Within SOGGA11, orthorhombic Pt2Nb (space group No. 71) ((001) biaxial strain, ε = -1.6%) is found to have a mean density of states in a window of roughly ±0.2 eV centred on EF of 0.503 states/eV per atom, a Fermi velocity averaged over the Fermi surface of 6.581 10⁵ m/s, a strain energy of 12.53 meV/atom and a mean in-plane stress σ∥ (positive = tensile) of -7.912 GPa.
Within LDA (VWN), cubic PbSn7Ir4 (space group No. 215) (remark: doubtful: it includes the strain energy of another functional's geometry) is found to have an excess enthalpy over a mechanical mixture of Fm-3m IrSn2 and Fm-3m IrPb2 of 5.614 meV/atom.
trigonal La3TeS2 (space group No. 164) was studied in PBEsol, where its lowest zone-centre optic mode frequency (negative when imaginary) equals 86.00 cm-1, its e-ph resistivity at 300 K (I ∥ ab) equals 29.07 micro-ohm cm, its c-axis electron-phonon resistivity at 300 K equals 30.81 micro-ohm cm, its λep equals 0.329 and its electron mean free path at 300 K equals 6.765 nm.
tetragonal SnAgCu (space group No. 129) was studied in r²SCAN+rVV10, where its mean density of states in a window of roughly ±0.2 eV centred on EF equals 0.370 states/eV per atom.